Calculated properties

a vacuum-separated ZrO<sub>2</sub> (101) slab containing 6 cation planes and constructed from the tetragonal structure (space group P42/nmc) (indexed with a = 3.6 Å, b = 3.6 Å, c = 5.2 Å, no adsorbates, Nd-doped in the first cation layer, 2 Nd on Zr sites and 1 O vacancy per 45 Å² cell) was studied in PBEsol on r2SCAN+rVV10 geometries (remark: not checked against measurements), where its solution energy (taking up hexagonal Nd2O3 and giving off monoclinic ZrO2) equals -0.898 eV per Nd and its change on doping in the vacuum-level step (face near the dopants minus far face) equals -0.28 eV.